Simulation summary

crystal; symmetry; case; functional; remark; surface energy γ [J/m^2]
LiHf3N4; I4/mmm; (100) surface; DFT-r2SCAN; -; 1.38
CdCu2GeSe2S2; C2; (100) slab; DFT-r2SCAN; -; 0.34
ScAsS3; P21/m; (001) slab; r2SCAN+D4; -; 0.12
Cr3Mo; Cmcm; (110) slab; DFT-r2SCAN; -; 2.97
Y2AsSe; R-3m; (10-17) slab; DFT-r2SCAN; -; 0.93
Mn3Pd20P6; Fm-3m; (111) surface; DFT-r2SCAN; -; 1.21
Cd2SrO3; Immm; (110) slab; DFT-r2SCAN; perhaps lowered by a distortion; 0.87
Co2Fe7; P-3m1; (12-33) slab; DFT-r2SCAN; -; 2.78
HfZr; P-6m2; (20-21) surface; DFT-r2SCAN; -; 2.16
TlBiP2Se6; P21/c; (100) surface; r2SCAN+rVV10; -; 0.29
Ag3NSeO3; R3c; (10-11) surface; DFT-r2SCAN; -; 0.50
CaLa2Se4; I-42d; (112) surface; r2SCAN+rVV10; -; 0.77
Ir3MoHf4; Im-3m; (111) slab; DFT-r2SCAN; -; 2.50
half-Heusler ScNiBi; F-43m; (110) surface, no spin; r2SCAN+rVV10; -; 1.50
ZnCu2SiSeS3; Cm; (001) slab; DFT-r2SCAN; -; 0.47
ZnCd2MgS4; I-4; (114) slab; r2SCAN+rVV10; -; 0.86